{"compound": "TaPd6Te", "space_group": "P4/mmm", "system": "neutral tellurium monovacancy (V_Te), 32-atom cell, μi = μi(pure element)", "method": "DFT (PBEsol)", "formation enthalpy [eV]": 1.48}
{"compound": "periclase (magnesia)", "expt.": "band gap 7.8 eV (direct)", "method": "HSE06 hybrid DFT", "theoretical maximum gap around the Fermi energy [eV]": 6.564, "theoretical HOMO-LUMO energy gap ΔEHL [eV]": 6.564}
{"compound": "Ta7VCr2Rh2", "space_group": "Cm", "method": "DFT (PBEsol)", "bulk modulus K [GPa]": 235}
{"compound": "AsSeCl", "space_group": "P21/m", "system": "sheet, 2 layers", "method": "HSE06+D3", "cleavage energy Ecl [J m-2]": 0.19}
{"compound": "trilithium niobate", "space_group": "I4/mmm", "system": "(100) surface plane, t_film = 10.2 Å", "method": "PET-OMat-S (machine-learned potential)", "surface energy per unit area [J m-2]": 0.47}
{"compound": "TaPt2", "system": "slab model of the (001) surface, t_film ≈ 8 Å, surface ∥ parent {11-20}_hex", "method": "HSE06 hybrid DFT", "remark": "doubtful: this k-mesh is coarse for a metal", "electron work function [eV]": 3.94}
{"compound": "hexagonal YH3O3", "space_group": "P6_3/m", "system": "(0001) surface plane, t_film = 7.0 Å", "method": "vdW-DF3-opt1", "theoretical lowest direct bandgap [eV]": 3.961}
{"compound": "CaLaFe2O6", "space_group": "Pmn2_1", "system": "yttrium replacing lanthanum (Y_La), site fraction 1/4", "method": "r2SCAN meta-GGA", "lattice constant a [Å]": 7.648, "lattice constant b [Å]": 5.462, "lattice parameter c [Å]": 5.397, "average distance from the dopant site to its 12 nearest neighbors [Å]": 2.662, "relative change in volume per atom [%]": -0.762}
{"compound": "VNi2Al", "space_group": "Fm-3m", "system": "Hg substituting for Al, 1 in 8", "method": "DFT (PBEsol)", "N(E) within ~0.4 eV of EF [states/eV per atom]": 1.027}
{"compound": "Pb8STe7", "space_group": "P-1", "system": "neutral Te-on-Pb antisite (site 4 of 4), 32-atom cell, from the pure elements", "method": "r2SCAN meta-GGA", "formation enthalpy [eV]": 1.96}
{"compound": "Ca3RhGa3Ge2", "space_group": "P-62m", "method": "optB88-vdW", "theoretical electronic band gap [eV]": 0.00}
{"compound": "Hf6CuAs2", "space_group": "P31m", "system": "neutral Hf-on-As antisite, 27-atom cell, from the pure elements", "method": "HSE06 hybrid DFT", "remark": "doubtful: it includes the strain energy of another functional's geometry", "formation enthalpy [eV]": 4.66}